Computed values

LAK run on AgBiInNi3 (P3m1) (remark: doubtful: it includes the strain energy of another functional's geometry) finished: formation energy per atom = 0.30 eV per atom
DFT-PBE run on K4Ni6AuSi2 (R-3m) finished: formation energy per atom = 0.13 eV per atom
DFT-PBEsol run on O4SiZr (P-4m2) finished: formation energy per atom = -2.70 eV per atom; vs measured: O4SiZr (zircon, I41/amd): formation enthalpy -2033.4 kJ/mol (298 K)
DFT (LDA) run on Li3NaS2 (Fd-3m) finished: formation energy per atom = -1.27 eV per atom
DFT-PBEsol run on h-MgO (P63/mmc) finished: formation energy per atom = -2.76 eV per atom; vs measured: MgO (Fm-3m): formation enthalpy -601.23 kJ/mol (298 K, combustion calorimetry)
DFT-r2SCAN run on Ba2O6SrTe (R-3) finished: formation energy per atom = -2.62 eV per atom
MS2 run on GeIr6Li6SnZn2 (Fmm2) (remark: doubtful: it includes the strain energy of another functional's geometry) finished: formation energy per atom = -0.18 eV per atom
DFT-PBEsol run on Al2CdO6Zn2 (R3m) finished: formation energy per atom = -2.04 eV per atom
DFT-PBEsol run on AlInN2 (R-3m) finished: formation energy per atom = -0.46 eV per atom
DFT-PBE run on HfO4V (Cmmm) finished: formation energy per atom = -2.87 eV per atom
AM05 run on O6ScSr2Ta (R-3) (remark: doubtful: it includes the strain energy of another functional's geometry) finished: formation energy per atom = -3.19 eV per atom
DFT-PBEsol run on NbO4Y (P-4m2) finished: formation energy per atom = -3.08 eV per atom
DFT-PBEsol run on PbSi3C2Ge2 (Pm) finished: formation energy per atom = 0.39 eV per atom
PBE+U run on Cs2F7MnRb (P4/mbm) finished: formation energy per atom = -2.90 eV per atom
DFT-PBEsol run on CaO6PbSn2 (P4/mmm) finished: formation energy per atom = -1.82 eV per atom
PET-OMat-S (machine-learned potential) run on BaSeTeZn (R3m) finished: formation energy per atom = -0.96 eV per atom
PBE+D3(BJ) run on BiSbTe3 (Cc) (remark: doubtful: it includes the strain energy of another functional's geometry) finished: formation energy per atom = -0.03 eV per atom
PET-OMat-S (machine-learned potential) run on CoCu5Sn6 (P-3m1) finished: formation energy per atom = -0.02 eV per atom
MACE-MPA-0 (machine-learned potential) run on Ni3Pd3Sb2 (I-4m2) finished: formation energy per atom = -0.24 eV per atom
DFT-PBEsol run on CuO (Fm-3m) (remark: doubtful) finished: formation energy per atom = -0.45 eV per atom; vs measured: CuO (tenorite, C2/c): formation enthalpy -157.3 kJ/mol (298 K)
DFT-r2SCAN run on VNbO4 (Cmmm) (remark: doubtful: it includes the strain energy of another functional's geometry) finished: formation energy per atom = -2.70 eV per atom
PET-OMat-S (machine-learned potential) run on Cs3H4Na (Pmmm) finished: formation energy per atom = -0.11 eV per atom
DFT (LDA) run on Hf2O8TaTi (Pmm2) (remark: doubtful: it includes the strain energy of another functional's geometry) finished: formation energy per atom = -3.49 eV per atom
SevenNet-0 (machine-learned potential) run on Ag2AuI3 (Cmcm) (remark: doubtful: it relaxed to a cell whose proportions differ from the given one's by over 8%) finished: formation energy per atom = -0.24 eV per atom